Computed values

formula	space group	case	method	result	measured
tetragonal SrCu2O2	I4_1/amd	-	optB86b-vdW	ρ_calc 5.61 g/cm³; energy relative to competing phases 13 meV per atom	density = 5.51 g/cm³ (single crystal, direct density measurement)
triclinic K2MoSi3O9	P-1	-	r2SCAN+U	ρ_calc 3.26 g/cm³; energy relative to competing phases -29 meV per atom	-
trigonal La2Y2O5Se	P-3m1	-	HSE06	calculated direct gap E_g^dir 3.64 eV; calculated band gap in the presence of spin-orbit coupling 3.21 eV	-
Sr3IrO6	P21/c	(112) surface	r2SCAN	valence band maximum below the vacuum level 4.39 eV	-
tetragonal Co3Cu4	I4/mmm	-	r2SCAN	incompressibility 180 GPa	-
tetragonal Sr-122	I4/mmm	(001)-oriented surface, slab: large	r2SCAN	H adsorption energy (r2SCAN) 0.47 eV; adsorption energy of CO calculated with the r²SCAN functional -0.64 eV; atomic hydrogen adsorption energy minus CO adsorption energy from the r²SCAN meta-GGA 1.12 eV	-
orthorhombic iron diboride	Pmmn	-	r2SCAN	formation energy -0.11 eV/atom	-
BaLa2O4	Pnma	(001) surface	r2SCAN+rVV10	E_surf 0.83 J/m2	-
cubic NbCoCuIn	F-43m	-	r2SCAN	atomic volume 14.8 Å³ per atom	-
orthorhombic Cs2AuH2	Cmce	-	r2SCAN+rVV10	modulus of rigidity (G) 2 GPa; tensile modulus 6 GPa	-
tetragonal Ni8Cu6Sb5	I-4	(132)-oriented surface, slab: large	r2SCAN	H adsorption energy (r2SCAN) -0.76 eV; adsorption energy of CH3 calculated with the r²SCAN functional 0.49 eV; atomic hydrogen adsorption energy minus CH3 adsorption energy from the r²SCAN meta-GGA -1.26 eV	-
monoclinic barium pyroborate	P2_1/c	-	r2SCAN	magnetic moment 0.00 μB/atom	-
monoclinic ScGaO3	C2/m	(100)-oriented surface	band alignment (HSE06, as a correction to r2SCAN)	conduction-band discontinuity ΔE_C relative to cubic SiC at the HSE06 level 2.27 eV; HSE06 hole injection barrier from cubic SiC 0.83 eV; minimum band offset relative to cubic SiC at the most stable surface (HSE06) 0.83 eV	-
SrNb2O6	P-31m	-	r2SCAN	incompressibility 103 GPa	-
orthorhombic Sc13Ge16	Cmcm	-	r2SCAN	ρ_calc 5.27 g/cm³; energy relative to competing phases 30 meV per atom; atomization energy per atom 4.72 eV/atom; density of states at the Fermi level 0.46 per eV per atom	-
Cd5H2F12	C2/m	-	HSE06+D3	calculated direct gap E_g^dir 5.82 eV; calculated band gap in the presence of spin-orbit coupling 5.45 eV; ρ_calc 5.46 g/cm³; energy relative to competing phases 37 meV per atom	-
monoclinic SrCa2GeS4	P2_1/c	-	r2SCAN	ρ_calc 3.15 g/cm³; energy relative to competing phases 73 meV per atom; atomization energy per atom 4.58 eV/atom	-
trigonal YCuZn2O4	P-3m1	-	r2SCAN	ρ_calc 5.38 g/cm³; atomization energy per atom 4.87 eV/atom	-
hexagonal W2Te3Se	P6_3/mmc	-	r2SCAN+rVV10	ρ_calc 9.35 g/cm³; energy relative to competing phases 34 meV per atom; atomization energy per atom 4.71 eV/atom	-
Pr7BiO8I8	P4mm	-	r2SCAN	ρ_calc 6.00 g/cm³; energy relative to competing phases -3 meV per atom	-
monoclinic TiSi2O6	C2/m	-	HSE06	calculated direct gap E_g^dir 5.02 eV	-
tetragonal Si39C41	I-4m2	neutral silicon vacancy defect (Vac_Si)	r2SCAN	change in total supercell magnetisation on introducing a vacancy 2 μB	-
trigonal NaAl2TaN4	P-3m1	-	r2SCAN+rVV10	relative area of the most exposed facet family in the Wulff construction 37 %; particle elongation (Gibbs–Wulff construction) 1; nanoparticle formation energy (size 5 nm) -1.120 eV/atom	-
cubic Sc2V2O7	Fd-3m	-	HSE06	calculated E_g 2.14 eV	-
orthorhombic TaAu4Al	Cmmm	-	r2SCAN	atomic volume 17.0 Å³ per atom	-
monoclinic BaCa(O2)2	P2_1/c	-	r2SCAN	ρ_calc 4.45 g/cm³; energy relative to competing phases 76 meV per atom; atomization energy per atom 4.63 eV/atom	-
tetragonal Ti2CO	I4_1/amd	-	r2SCAN	incompressibility 239 GPa	-
triclinic Cs2PtTe2S	P-1	(001)-oriented surface, against: water	band alignment (HSE06, as a correction to r2SCAN+rVV10)	height of the HSE06 conduction band edge above the water reduction level at pH 7 2.26 eV; VBM offset below the O₂/H₂O redox level at pH 7 (HSE06) -1.77 eV; limiting driving force for water splitting at pH 7 (HSE06) -1.77 eV	-
orthorhombic Lu2ZnSe4	Pnma	-	r2SCAN	formation energy -1.72 eV/atom	-
trigonal CuTaS2	P-3m1	-	r2SCAN	atomic volume 17.7 Å³ per atom	-
Mg2Sc2Zr6C3N7	Pmmm	-	r2SCAN	modulus of rigidity (G) 163 GPa; tensile modulus 391 GPa	-
orthorhombic LiSr4BiTe3	Pmmn	-	r2SCAN with spin-orbit coupling	E_inv (r2SCAN, negative for inverted bands) 1.37 eV	-